When CsSrH3 [Pm-3m] is calculated with r2SCAN, the net moment is 0.00 μB per atom.

We ran RPBE on trigonal CoNiGa$_{2}$Ge(11$\bar{2}$0) [P3m1] and found that its adsorption energy of H by RPBE is -0.14 eV, its adsorption energy of S by RPBE is -0.90 eV and its adsorption energy of H less that of S by RPBE is 0.76 eV.

We ran PBE on trigonal cupric selenide [P$\bar{3}$m1] and found that its net moment is 0.00 μB per atom.

We ran r2SCAN on orthorhombic zinc fluoroberyllate [Cmcm] and found that its density is 3.81 g/cm³, its energy above competing phases is 34 meV/atom and its cohesive energy is 4.48 eV/atom.